At the PBEsol level, Si substituting for Ti at the asymmetric 82° grain boundary (-1 3 -2)/(-1 0 1) in C54 TiSi2 (lowest arrangement found, 9.93 antisite atoms per nm², with a the shortest axis and c the longest) (remark: not checked against measurements; a lower structure may exist) shows a per-antisite average segregation energy relative to a bulk TiSi2 substitutional site (negative values favour segregation) of -1.51 eV.